Relaxed structures from a DFT study of the ligand transfer F* + Al(CH3)3 → CH3* + AlF(CH3)2, which hands CH3 to a top Hf atom (originally bonded to 5 F and 3 O; already with 2 CH3 in place of as many F) on fluorinated monoclinic HfO2(-111), with 18.3 F per nm²

They can include metastable forms and reference structures, such as a clean host or a free molecule. Learned potentials proposed many of the starting structures, and made any amorphous part.

A slab (AlC5F46H15Hf36O48), relaxed in r2SCAN+rVV10 with the first 48 atoms held:
151
Lattice="11.8704 0 0 -4.9449 11.0328 0 0 0 27.5" pbc="T T F"
F 9.338 1.95 6.002
F 3.736 5.632 6
F -1.868 9.308 6
F 6.496 1.331 6.55
F 0.893 5.012 6.549
F 7.156 8.689 6.55
F 2.478 2.904 6.79
F 8.741 6.584 6.793
F 3.136 10.257 6.793
F -0.059 2.375 6.91
F 6.208 6.051 6.912
F 0.603 9.726 6.913
F 7.902 3.656 7.112
F 2.297 7.333 7.113
F -3.308 11.009 7.113
F 10.588 0.273 7.436
F 4.982 3.952 7.436
F -0.624 7.63 7.437
O 4.238 0.622 7.831
Hf 9.644 2.478 7.787
O -1.368 4.301 7.831
Hf 4.039 6.155 7.787
O 4.898 7.978 7.832
Hf -1.566 9.832 7.786
Hf 6.326 0.195 8.047
Hf 0.721 3.875 8.045
Hf 6.986 7.552 8.046
Hf 3.796 2.488 8.232
Hf -1.809 6.166 8.234
Hf 4.457 9.844 8.233
F 8.348 0.873 8.5
F 2.743 4.551 8.499
F -2.862 8.229 8.502
Hf 0.484 0.349 8.714
Hf 6.749 4.027 8.713
Hf 1.143 7.705 8.713
F 1.806 2.053 8.871
O 5.873 2.157 8.941
F 8.072 5.729 8.873
O 0.267 5.835 8.941
F 2.467 9.407 8.875
O 6.533 9.512 8.942
O -0.677 2.062 9.205
O 5.588 5.74 9.205
O -0.017 9.419 9.206
O 8.494 3.226 9.455
O 2.889 6.904 9.455
O -2.716 10.583 9.456
O 3.811 2.919 10.175
O -1.792 6.585 10.173
O 4.474 10.265 10.167
O 6.601 0.216 10.485
O 0.998 3.887 10.498
O 7.269 7.544 10.475
O 0.21 0.249 10.817
O 6.481 3.931 10.817
O 0.866 7.602 10.815
Hf 5.483 1.988 11.117
Hf -0.093 5.646 11.091
Hf 6.176 9.321 11.081
O 4.201 0.422 11.258
Hf -0.291 2.314 11.307
O -1.405 4.101 11.289
Hf 5.965 5.987 11.28
O 4.873 7.774 11.251
Hf 0.369 9.681 11.303
O 9.62 1.685 11.536
Hf 8.53 3.467 11.513
O 4.018 5.372 11.516
Hf 2.919 7.159 11.506
Hf -2.68 10.822 11.519
O -1.564 9.033 11.558
Hf 8.347 0.118 11.696
Hf 2.763 3.805 11.738
Hf -2.859 7.479 11.715
O 1.77 1.845 11.974
O 8.025 5.52 12.004
O 2.399 9.213 11.976
O -3.959 9.241 12.32
O 7.233 1.916 12.361
O 1.645 5.59 12.362
O -1.173 6.523 12.64
O 5.114 10.202 12.62
O 4.45 2.875 12.669
O -0.274 2.557 13.338
O 5.975 6.201 13.338
O 0.439 10.044 13.363
O 2.618 0.021 13.618
O 3.327 7.468 13.569
O 8.809 3.684 13.679
O 3.088 10.956 13.812
F 0.175 0.04 13.915
O 2.334 3.614 13.862
O -3.235 7.281 13.855
F 0.812 7.456 13.904
Hf 1.452 1.757 14.057
Hf 7.716 5.444 14.082
Hf 2.144 9.152 14.098
F 6.385 3.701 14.276
F -0.128 4.869 14.35
F 6.181 8.54 14.293
F 5.484 1.377 14.536
Hf 7.646 1.902 14.648
Hf -1.164 6.956 14.566
Hf 5.141 10.61 14.56
Hf 4.33 3.303 14.692
Hf 1.892 5.605 14.724
O 3.961 5.237 14.827
Hf -3.649 9.253 14.752
O 9.688 1.448 14.914
O -1.556 8.835 14.901
Hf 4.823 7.011 14.978
Hf -1.437 3.303 15.148
Hf -0.746 10.691 15.072
F 3.145 1.763 15.375
F -2.353 5.475 15.367
F 3.939 9.162 15.359
F 0.337 2.136 15.697
F 6.586 5.925 15.689
F 0.971 9.454 15.697
F 2.694 7.119 15.851
F 0.2 6.54 15.99
F 6.523 10.164 15.971
F -2.836 10.662 15.96
F 7.327 0.703 16.109
F 1.89 4.451 16.231
F 8.105 8.078 16.238
F 5.049 3.228 16.461
C 8.159 3.228 16.466
H 7.072 3.058 16.586
H 8.25 4.278 16.742
F 5.12 7.528 16.847
F 4.517 0.138 16.862
C -0.974 3.819 17.234
H 8.578 2.647 17.289
H 0.063 4.134 17.355
H -1.615 4.555 17.722
H 4.878 10.559 17.697
H -1.066 2.883 17.804
H 3.169 10.08 17.822
C 4.148 10.006 18.305
H 2.38 7.048 18.567
Al 4.727 8.15 18.696
H 3.615 5.816 18.826
H 7.261 8.559 18.942
C 3.317 6.837 19.093
H 4.064 10.579 19.236
H 6.883 6.882 19.332
C 6.528 7.913 19.437
H 3.074 6.809 20.16
H 6.574 8.148 20.505

A slab (AlC5F46H15Hf36O48), relaxed in r2SCAN+rVV10 with the first 48 atoms held:
151
Lattice="11.8704 0 0 -4.9449 11.0328 0 0 0 27.5" pbc="T T F"
F 9.338 1.95 6.002
F 3.736 5.632 6
F -1.868 9.308 6
F 6.496 1.331 6.55
F 0.893 5.012 6.549
F 7.156 8.689 6.55
F 2.478 2.904 6.79
F 8.741 6.584 6.793
F 3.136 10.257 6.793
F -0.059 2.375 6.91
F 6.208 6.051 6.912
F 0.603 9.726 6.913
F 7.902 3.656 7.112
F 2.297 7.333 7.113
F -3.308 11.009 7.113
F 10.588 0.273 7.436
F 4.982 3.952 7.436
F -0.624 7.63 7.437
O 4.238 0.622 7.831
Hf 9.644 2.478 7.787
O -1.368 4.301 7.831
Hf 4.039 6.155 7.787
O 4.898 7.978 7.832
Hf -1.566 9.832 7.786
Hf 6.326 0.195 8.047
Hf 0.721 3.875 8.045
Hf 6.986 7.552 8.046
Hf 3.796 2.488 8.232
Hf -1.809 6.166 8.234
Hf 4.457 9.844 8.233
F 8.348 0.873 8.5
F 2.743 4.551 8.499
F -2.862 8.229 8.502
Hf 0.484 0.349 8.714
Hf 6.749 4.027 8.713
Hf 1.143 7.705 8.713
F 1.806 2.053 8.871
O 5.873 2.157 8.941
F 8.072 5.729 8.873
O 0.267 5.835 8.941
F 2.467 9.407 8.875
O 6.533 9.512 8.942
O -0.677 2.062 9.205
O 5.588 5.74 9.205
O -0.017 9.419 9.206
O 8.494 3.226 9.455
O 2.889 6.904 9.455
O -2.716 10.583 9.456
O 3.811 2.919 10.175
O -1.792 6.584 10.174
O 4.474 10.265 10.166
O 6.6 0.217 10.484
O 0.998 3.887 10.499
O 7.269 7.543 10.475
O 0.211 0.249 10.817
O 6.481 3.93 10.817
O 0.866 7.602 10.815
Hf 5.483 1.988 11.117
Hf -0.093 5.646 11.092
Hf 6.176 9.32 11.08
O 4.874 7.773 11.247
O 4.201 0.422 11.259
Hf -0.292 2.314 11.308
O -1.405 4.101 11.289
Hf 5.965 5.986 11.28
Hf 0.369 9.681 11.303
O 9.619 1.685 11.536
Hf 8.53 3.467 11.513
O 4.018 5.372 11.516
Hf 2.92 7.16 11.506
Hf -2.68 10.821 11.518
O -1.565 9.033 11.559
Hf 8.346 0.117 11.695
Hf 2.763 3.805 11.739
Hf -2.86 7.478 11.715
O 1.77 1.844 11.975
O 8.025 5.519 12.005
O 2.397 9.214 11.975
O -3.96 9.24 12.32
O 7.232 1.915 12.361
O 1.645 5.591 12.364
O -1.173 6.523 12.64
O 5.113 10.201 12.618
O 4.45 2.875 12.671
O -0.274 2.557 13.338
O 5.973 6.199 13.339
O 0.44 10.045 13.363
O 2.618 0.019 13.618
O 3.335 7.476 13.564
O 8.807 3.682 13.68
O 3.088 10.954 13.81
F 0.175 0.041 13.909
O 2.334 3.614 13.863
O -3.235 7.281 13.855
F 0.812 7.456 13.901
Hf 1.451 1.756 14.058
Hf 7.714 5.444 14.083
Hf 2.144 9.15 14.1
F 6.385 3.7 14.281
F -0.13 4.867 14.349
F 6.179 8.538 14.292
F 5.485 1.378 14.541
Hf 7.647 1.9 14.646
Hf -1.165 6.956 14.566
Hf 5.141 10.61 14.556
Hf 4.33 3.305 14.694
Hf 1.887 5.603 14.725
Hf -3.65 9.254 14.749
O 3.957 5.24 14.828
O 9.689 1.447 14.911
O -1.557 8.834 14.902
Hf 4.821 7.014 14.982
Hf -0.747 10.691 15.071
Hf -1.438 3.303 15.15
F 3.147 1.763 15.374
F -2.354 5.475 15.367
F 3.941 9.168 15.366
F 0.336 2.136 15.697
F 6.586 5.931 15.691
F 0.97 9.453 15.697
F 2.686 7.128 15.838
F 0.2 6.537 15.987
F 6.525 10.163 15.964
F -2.838 10.663 15.959
F 7.334 0.694 16.108
F 1.891 4.448 16.232
F 8.104 8.081 16.237
F 5.046 3.231 16.464
C 8.162 3.221 16.468
H 7.077 3.039 16.597
H 8.245 4.272 16.743
F 4.514 0.137 16.862
F 5.102 7.521 16.857
C -0.973 3.821 17.234
H 8.592 2.645 17.288
H 0.063 4.141 17.353
H -1.617 4.555 17.723
H 3.556 10.268 17.695
H -1.061 2.885 17.803
H 5.284 10.581 18.009
C 4.389 10.066 18.376
H 2.212 7.394 18.5
H 3.258 5.985 18.676
Al 4.696 8.137 18.714
C 3.105 7.018 19.01
H 7.255 8.068 18.996
H 4.119 10.567 19.313
H 6.554 6.538 19.522
C 6.406 7.623 19.525
H 2.851 6.955 20.074
H 6.487 7.943 20.568

A slab (AlC5F46H15Hf36O48), relaxed in r2SCAN+rVV10 with the first 48 atoms held:
151
Lattice="11.8704 0 0 -4.9449 11.0328 0 0 0 27.5" pbc="T T F"
F 9.338 1.95 6.002
F 3.736 5.632 6
F -1.868 9.308 6
F 6.496 1.331 6.55
F 0.893 5.012 6.549
F 7.156 8.689 6.55
F 2.478 2.904 6.79
F 8.741 6.584 6.793
F 3.136 10.257 6.793
F -0.059 2.375 6.91
F 6.208 6.051 6.912
F 0.603 9.726 6.913
F 7.902 3.656 7.112
F 2.297 7.333 7.113
F -3.308 11.009 7.113
F 10.588 0.273 7.436
F 4.982 3.952 7.436
F -0.624 7.63 7.437
O 4.238 0.622 7.831
Hf 9.644 2.478 7.787
O -1.368 4.301 7.831
Hf 4.039 6.155 7.787
O 4.898 7.978 7.832
Hf -1.566 9.832 7.786
Hf 6.326 0.195 8.047
Hf 0.721 3.875 8.045
Hf 6.986 7.552 8.046
Hf 3.796 2.488 8.232
Hf -1.809 6.166 8.234
Hf 4.457 9.844 8.233
F 8.348 0.873 8.5
F 2.743 4.551 8.499
F -2.862 8.229 8.502
Hf 0.484 0.349 8.714
Hf 6.749 4.027 8.713
Hf 1.143 7.705 8.713
F 1.806 2.053 8.871
O 5.873 2.157 8.941
F 8.072 5.729 8.873
O 0.267 5.835 8.941
F 2.467 9.407 8.875
O 6.533 9.512 8.942
O -0.677 2.062 9.205
O 5.588 5.74 9.205
O -0.017 9.419 9.206
O 8.494 3.226 9.455
O 2.889 6.904 9.455
O -2.716 10.583 9.456
O 3.811 2.92 10.177
O -1.792 6.585 10.174
O 4.473 10.265 10.164
O 6.599 0.217 10.482
O 1 3.889 10.503
O 7.27 7.543 10.473
O 0.211 0.25 10.816
O 6.481 3.931 10.817
O 0.866 7.601 10.815
Hf 5.484 1.987 11.118
Hf -0.093 5.647 11.093
Hf 6.176 9.32 11.078
O 4.874 7.773 11.241
O 4.201 0.421 11.258
Hf -0.29 2.314 11.309
O -1.404 4.101 11.29
Hf 5.965 5.986 11.278
Hf 0.368 9.681 11.305
O 9.62 1.685 11.535
Hf 8.531 3.465 11.514
O 4.018 5.373 11.52
Hf 2.92 7.163 11.506
Hf -2.681 10.821 11.518
O -1.565 9.032 11.561
Hf 8.345 0.117 11.693
Hf 2.764 3.804 11.742
Hf -2.861 7.479 11.715
O 1.772 1.843 11.976
O 8.026 5.52 12.006
O 2.392 9.216 11.976
O -3.962 9.241 12.32
O 7.232 1.915 12.361
O 1.647 5.594 12.369
O -1.175 6.525 12.642
O 5.114 10.201 12.611
O 4.452 2.868 12.676
O -0.271 2.554 13.337
O 5.975 6.204 13.334
O 0.436 10.047 13.367
O 2.617 0.018 13.617
O 3.345 7.495 13.562
O 8.806 3.679 13.68
O 3.086 10.954 13.804
F 0.174 0.033 13.926
O 2.334 3.611 13.864
O -3.238 7.285 13.861
F 0.809 7.459 13.903
Hf 1.451 1.755 14.06
Hf 7.716 5.442 14.082
Hf 2.142 9.152 14.108
F 6.384 3.702 14.281
F -0.136 4.869 14.345
F 6.176 8.55 14.298
Hf 5.131 10.612 14.549
F 5.503 1.377 14.574
Hf -1.169 6.961 14.567
Hf 7.652 1.898 14.654
Hf 4.331 3.309 14.698
Hf 1.88 5.601 14.726
O 3.949 5.244 14.824
Hf -3.658 9.259 14.754
O 9.695 1.452 14.904
O -1.569 8.838 14.918
Hf 4.822 7.012 14.97
Hf -0.752 10.692 15.072
Hf -1.438 3.307 15.152
F 3.154 1.761 15.371
F -2.355 5.476 15.367
F 3.93 9.185 15.393
F 0.339 2.149 15.698
F 6.585 5.932 15.678
F 0.962 9.459 15.7
F 2.667 7.137 15.827
F 0.189 6.536 15.989
F 6.465 10.186 15.993
F -2.863 10.68 15.955
F 7.408 0.664 16.118
F 1.877 4.443 16.228
F 8.071 8.103 16.249
F 5.036 3.25 16.473
C 8.151 3.225 16.462
H 7.071 3.011 16.593
H 8.192 4.28 16.733
F 5.088 7.487 16.848
F 4.5 0.133 16.865
C -0.989 3.824 17.239
H 8.592 2.679 17.295
H 0.038 4.173 17.358
H -1.655 4.537 17.728
H -1.046 2.886 17.808
H 7.638 6.411 18.293
H 6.548 5.011 18.352
H 3.386 5.377 18.391
H 2.623 6.94 18.693
C 6.782 5.974 18.82
Al 5.21 7.165 18.808
H 6.331 9.484 18.879
C 3.455 6.293 18.991
H 4.578 9.661 18.998
C 5.428 9.049 19.32
H 7.121 5.748 19.836
H 3.253 5.988 20.024
H 5.513 9.188 20.402

A slab (C3F45H9Hf36O48), relaxed in r2SCAN+rVV10 with the first 48 atoms held:
141
Lattice="11.8704 0 0 -4.9449 11.0328 0 0 0 27.5" pbc="T T F"
F 9.338 1.95 6.002
F 3.736 5.632 6
F -1.868 9.308 6
F 6.496 1.331 6.55
F 0.893 5.012 6.549
F 7.156 8.689 6.55
F 2.478 2.904 6.79
F 8.741 6.584 6.793
F 3.136 10.257 6.793
F -0.059 2.375 6.91
F 6.208 6.051 6.912
F 0.603 9.726 6.913
F 7.902 3.656 7.112
F 2.297 7.333 7.113
F -3.308 11.009 7.113
F 10.588 0.273 7.436
F 4.982 3.952 7.436
F -0.624 7.63 7.437
O 4.238 0.622 7.831
Hf 9.644 2.478 7.787
O -1.368 4.301 7.831
Hf 4.039 6.155 7.787
O 4.898 7.978 7.832
Hf -1.566 9.832 7.786
Hf 6.326 0.195 8.047
Hf 0.721 3.875 8.045
Hf 6.986 7.552 8.046
Hf 3.796 2.488 8.232
Hf -1.809 6.166 8.234
Hf 4.457 9.844 8.233
F 8.348 0.873 8.5
F 2.743 4.551 8.499
F -2.862 8.229 8.502
Hf 0.484 0.349 8.714
Hf 6.749 4.027 8.713
Hf 1.143 7.705 8.713
F 1.806 2.053 8.871
O 5.873 2.157 8.941
F 8.072 5.729 8.873
O 0.267 5.835 8.941
F 2.467 9.407 8.875
O 6.533 9.512 8.942
O -0.677 2.062 9.205
O 5.588 5.74 9.205
O -0.017 9.419 9.206
O 8.494 3.226 9.455
O 2.889 6.904 9.455
O -2.716 10.583 9.456
O 4.479 10.288 10.134
O 3.784 2.924 10.185
O -1.795 6.533 10.181
O 6.531 0.214 10.45
O 0.977 3.853 10.503
O 7.296 7.554 10.46
O 0.229 0.235 10.774
O 6.469 3.944 10.821
O 0.863 7.607 10.821
Hf 6.179 9.3 11.038
Hf 5.443 2.01 11.131
Hf -0.074 5.622 11.098
O 4.879 7.772 11.152
O 4.167 0.435 11.345
Hf -0.337 2.231 11.287
Hf 5.969 5.994 11.281
Hf 0.353 9.679 11.337
O 9.565 1.684 11.483
O -1.349 4.034 11.497
O 4.036 5.384 11.541
Hf 2.93 7.177 11.51
Hf -2.704 10.838 11.526
Hf 8.28 0.128 11.614
Hf 8.502 3.481 11.556
O -1.594 9.059 11.577
Hf -2.855 7.466 11.704
Hf 2.751 3.819 11.772
O 8.043 5.546 11.984
O 2.39 9.25 11.959
O 1.734 1.898 12.063
O 7.173 1.921 12.316
O 1.678 5.6 12.337
O -3.996 9.276 12.352
O 5.071 10.166 12.507
O -1.144 6.544 12.596
O 4.413 2.91 12.705
O -0.381 1.308 13.257
O 6.035 6.331 13.328
O 0.505 10.086 13.396
O 3.469 7.63 13.502
O 8.103 0.059 13.732
O 8.573 3.666 13.66
O -2.5 10.995 13.716
O -3.182 7.277 13.835
O 2.23 3.576 13.931
F 0.901 7.469 13.913
Hf 1.359 1.687 14.131
Hf 7.719 5.443 14.098
Hf 2.263 9.204 14.118
F -0.042 4.923 14.263
Hf 5.299 10.914 14.265
F 6.288 3.743 14.417
Hf -1.12 6.805 14.54
F 6.261 8.796 14.454
F 5.43 1.416 14.56
Hf 7.661 1.969 14.618
Hf 4.244 3.321 14.747
Hf -3.429 9.195 14.68
O 3.937 5.293 14.77
Hf 1.86 5.596 14.804
O -1.395 8.741 14.825
Hf 4.868 7.102 14.964
O 9.623 1.592 15.051
Hf -0.627 10.653 15.174
F -4.699 10.915 15.234
F 4.078 9.449 15.293
F 3.094 1.701 15.422
F -2.454 5.533 15.426
F 0.199 2.435 15.722
F 6.599 5.955 15.7
F 2.698 7.278 15.734
F 1.06 9.46 15.731
F 0.259 6.517 16.017
F 7.291 0.763 16.094
F -2.485 10.416 16.128
F 8.034 8.237 16.271
F 1.967 4.5 16.357
F 4.905 3.272 16.546
Hf 10.214 2.669 16.736
H 6.941 3.321 16.741
C 8.03 3.225 16.809
F 5.059 7.578 16.792
F 4.737 0.209 16.912
H 8.356 4.225 17.141
H 8.105 2.547 17.689
H -1.182 5.418 17.748
C -0.92 4.373 17.903
H 9.573 0.274 17.975
H 11.332 0.502 17.986
H 0.171 4.324 18.007
C 10.37 1.013 18.122
H -1.336 4.097 18.89
H 10.33 1.336 19.167

A slab (AlC5F46H15Hf36O48), relaxed in r2SCAN+rVV10 with the first 48 atoms held:
151
Lattice="11.8704 0 0 -4.9449 11.0328 0 0 0 27.5" pbc="T T F"
F 9.338 1.95 6.002
F 3.736 5.632 6
F -1.868 9.308 6
F 6.496 1.331 6.55
F 0.893 5.012 6.549
F 7.156 8.689 6.55
F 2.478 2.904 6.79
F 8.741 6.584 6.793
F 3.136 10.257 6.793
F -0.059 2.375 6.91
F 6.208 6.051 6.912
F 0.603 9.726 6.913
F 7.902 3.656 7.112
F 2.297 7.333 7.113
F -3.308 11.009 7.113
F 10.588 0.273 7.436
F 4.982 3.952 7.436
F -0.624 7.63 7.437
O 4.238 0.622 7.831
Hf 9.644 2.478 7.787
O -1.368 4.301 7.831
Hf 4.039 6.155 7.787
O 4.898 7.978 7.832
Hf -1.566 9.832 7.786
Hf 6.326 0.195 8.047
Hf 0.721 3.875 8.045
Hf 6.986 7.552 8.046
Hf 3.796 2.488 8.232
Hf -1.809 6.166 8.234
Hf 4.457 9.844 8.233
F 8.348 0.873 8.5
F 2.743 4.551 8.499
F -2.862 8.229 8.502
Hf 0.484 0.349 8.714
Hf 6.749 4.027 8.713
Hf 1.143 7.705 8.713
F 1.806 2.053 8.871
O 5.873 2.157 8.941
F 8.072 5.729 8.873
O 0.267 5.835 8.941
F 2.467 9.407 8.875
O 6.533 9.512 8.942
O -0.677 2.062 9.205
O 5.588 5.74 9.205
O -0.017 9.419 9.206
O 8.494 3.226 9.455
O 2.889 6.904 9.455
O -2.716 10.583 9.456
O 3.811 2.927 10.183
O -1.784 6.574 10.166
O 4.465 10.263 10.173
O 6.592 0.217 10.476
O 1.004 3.87 10.517
O 7.273 7.566 10.466
O 0.22 0.245 10.811
O 6.479 3.931 10.827
O 0.871 7.602 10.817
Hf 5.482 1.993 11.12
Hf -0.075 5.632 11.097
Hf 6.16 9.332 11.088
O 4.875 7.78 11.223
O 4.199 0.425 11.268
Hf -0.292 2.295 11.305
O -1.391 4.09 11.347
Hf 5.972 5.995 11.285
Hf 0.36 9.678 11.285
O 9.582 1.686 11.484
Hf 8.529 3.475 11.53
O 4.038 5.366 11.535
Hf 2.933 7.147 11.516
Hf -2.682 10.84 11.503
O -1.581 9.044 11.551
Hf 8.339 0.125 11.701
Hf -2.856 7.469 11.68
Hf 2.763 3.788 11.769
O 1.83 1.832 11.995
O 8.03 5.548 11.983
O 2.374 9.229 11.987
O 7.204 1.888 12.367
O 1.677 5.583 12.351
O -3.987 9.253 12.358
O -1.169 6.527 12.599
O 5.137 10.249 12.641
O 4.451 2.866 12.71
O -0.318 2.211 13.282
O 5.99 6.279 13.347
O 0.4 10.046 13.359
O 3.421 7.577 13.545
O -2.379 10.975 13.647
O 8.561 3.661 13.661
O -3.21 7.273 13.817
O 2.27 3.557 13.931
F 0.833 7.427 13.925
O 3.035 10.987 13.866
Hf 1.322 1.736 14.107
Hf 7.697 5.448 14.088
Hf 2.137 9.106 14.084
F -0.091 4.919 14.271
F 6.302 3.741 14.421
F -4.748 10.911 14.411
Hf -1.168 6.787 14.547
F 5.552 1.353 14.613
Hf 7.717 2.011 14.596
F 6.132 8.694 14.583
Hf -3.489 9.187 14.602
Hf 5.03 10.639 14.601
Hf 4.283 3.277 14.723
O 3.906 5.218 14.828
Hf 1.805 5.511 14.825
O -1.451 8.741 14.849
O 9.611 1.515 14.928
Hf 4.803 7 15.029
Hf -0.745 10.65 14.996
F 3.189 1.648 15.368
F 9.364 5.568 15.45
F 3.809 9.247 15.459
F 6.586 5.94 15.713
F 0.966 9.508 15.694
F 2.61 7.137 15.786
F 0.339 2.004 15.913
F 0.184 6.5 16.038
F -2.642 10.502 16.025
F 7.989 8.271 16.223
F 7.273 0.732 16.348
F 1.853 4.392 16.355
F 4.97 3.183 16.523
F 5.742 10.934 16.496
C 8.166 3.18 16.705
H 7.086 3.385 16.671
H 8.626 4.161 16.845
F 4.737 0.201 16.912
Hf 10.242 2.099 16.881
F 4.956 7.429 16.87
H -0.557 4.735 17.236
H 8.178 2.688 17.7
Al 6.312 0.278 17.848
C -0.766 3.853 17.84
H 2.785 9.141 17.9
H 0.188 3.562 18.297
H 1.124 8.805 18.331
C 1.923 9.546 18.439
H 9.185 0.212 18.715
H 5.825 2.699 18.698
H -1.436 4.159 18.654
C 9.827 1.096 18.774
H 10.817 0.724 19.08
C 6.117 1.735 19.113
H 2.196 9.565 19.498
H 9.465 1.747 19.573
H 7.016 1.876 19.72
H 5.328 1.446 19.817

A slab (C3F45H9Hf36O48), relaxed in r2SCAN+rVV10 with the first 48 atoms held:
141
Lattice="11.8704 0 0 -4.9449 11.0328 0 0 0 27.5" pbc="T T F"
F 9.338 1.95 6.002
F 3.736 5.632 6
F -1.868 9.308 6
F 6.496 1.331 6.55
F 0.893 5.012 6.549
F 7.156 8.689 6.55
F 2.478 2.904 6.79
F 8.741 6.584 6.793
F 3.136 10.257 6.793
F -0.059 2.375 6.91
F 6.208 6.051 6.912
F 0.603 9.726 6.913
F 7.902 3.656 7.112
F 2.297 7.333 7.113
F -3.308 11.009 7.113
F 10.588 0.273 7.436
F 4.982 3.952 7.436
F -0.624 7.63 7.437
O 4.238 0.622 7.831
Hf 9.644 2.478 7.787
O -1.368 4.301 7.831
Hf 4.039 6.155 7.787
O 4.898 7.978 7.832
Hf -1.566 9.832 7.786
Hf 6.326 0.195 8.047
Hf 0.721 3.875 8.045
Hf 6.986 7.552 8.046
Hf 3.796 2.488 8.232
Hf -1.809 6.166 8.234
Hf 4.457 9.844 8.233
F 8.348 0.873 8.5
F 2.743 4.551 8.499
F -2.862 8.229 8.502
Hf 0.484 0.349 8.714
Hf 6.749 4.027 8.713
Hf 1.143 7.705 8.713
F 1.806 2.053 8.871
O 5.873 2.157 8.941
F 8.072 5.729 8.873
O 0.267 5.835 8.941
F 2.467 9.407 8.875
O 6.533 9.512 8.942
O -0.677 2.062 9.205
O 5.588 5.74 9.205
O -0.017 9.419 9.206
O 8.494 3.226 9.455
O 2.889 6.904 9.455
O -2.716 10.583 9.456
O 3.807 2.929 10.188
O -1.782 6.572 10.169
O 4.471 10.274 10.164
O 6.587 0.212 10.464
O 1.013 3.874 10.538
O 7.275 7.561 10.459
O 0.22 0.247 10.817
O 6.48 3.938 10.818
O 0.873 7.599 10.824
Hf 5.469 1.991 11.111
Hf -0.07 5.638 11.109
Hf 6.169 9.326 11.08
O 4.875 7.781 11.212
O 4.198 0.42 11.267
Hf -0.283 2.295 11.32
O -1.389 4.092 11.332
Hf 5.97 5.997 11.281
Hf 0.359 9.679 11.303
O 9.586 1.69 11.511
Hf 8.536 3.488 11.497
O 4.038 5.365 11.539
Hf 2.935 7.149 11.522
Hf -2.681 10.837 11.517
O -1.579 9.039 11.557
Hf 8.336 0.114 11.673
Hf -2.85 7.466 11.683
Hf 2.771 3.785 11.792
O 1.838 1.829 12.002
O 8.026 5.549 11.983
O 2.38 9.236 11.976
O 7.203 1.898 12.317
O -3.991 9.237 12.35
O 1.681 5.584 12.375
O -1.169 6.528 12.617
O 5.118 10.232 12.62
O 4.477 2.851 12.729
O -0.292 2.242 13.295
O 5.987 6.285 13.344
O 0.412 10.047 13.377
O 3.419 7.589 13.542
O 8.591 3.672 13.644
O -2.396 10.964 13.643
O -3.206 7.271 13.826
O 2.286 3.546 13.942
O 3.034 11.003 13.874
F 0.82 7.429 13.957
Hf 1.345 1.716 14.115
Hf 7.688 5.467 14.085
Hf 2.116 9.111 14.086
F -0.104 4.918 14.279
F -4.775 10.915 14.34
Hf 7.764 2.034 14.458
F 6.333 3.753 14.451
Hf -1.186 6.783 14.578
F 6.12 8.689 14.562
Hf -3.492 9.202 14.6
Hf 5.032 10.612 14.572
F 5.693 1.364 14.775
Hf 4.312 3.287 14.755
O 3.901 5.221 14.808
Hf 1.796 5.5 14.823
O 9.627 1.496 14.944
O -1.46 8.737 14.919
Hf 4.788 7.004 15.032
Hf -0.739 10.648 15.114
F 3.223 1.647 15.335
F 9.335 5.525 15.465
F 3.802 9.252 15.463
F 6.579 5.949 15.71
F 1.072 9.595 15.739
F 2.609 7.121 15.787
F 0.333 1.962 15.952
F -2.765 10.556 15.992
F 0.17 6.485 16.057
F 7.963 8.273 16.211
F 1.825 4.38 16.354
F 5.777 10.85 16.461
F 4.878 3.289 16.588
C 7.9 2.635 16.727
F 4.541 0.099 16.918
Hf 10.272 1.997 16.89
H 6.877 2.985 16.909
F 4.947 7.431 16.872
H 8.485 3.516 17.069
H -0.66 4.695 17.134
H 7.988 1.86 17.517
C -0.928 3.863 17.781
H -0.006 3.589 18.316
H -1.63 4.235 18.537
H 9.36 0.086 18.773
C 9.972 0.991 18.795
H 10.981 0.671 19.097
H 9.593 1.659 19.575
